A C atom (bonded to 2 H and C, and to 2 Ru of the surface; one of 2 alike) of intact adsorbed C2H4 on bare Ru(0001) (coverage 0.99 per nm²) was studied in r2SCAN ΔSCF on r2SCAN+rVV10 geometries (remark: not checked against measurements), where its core-level C 1s binding-energy shift (relative to C bonded to 2 H and C in gaseous C2H4, after adding the adsorbate-free surface's work function) equals -1.49 eV, its initial-state part of the C 1s shift (relative to C bonded to 2 H and C in gaseous C2H4, after adding the adsorbate-free surface's work function) equals 2.19 eV and its final-state (screening) part of the C 1s shift (relative to C bonded to 2 H and C in gaseous C2H4, after adding the adsorbate-free surface's work function) equals -3.68 eV.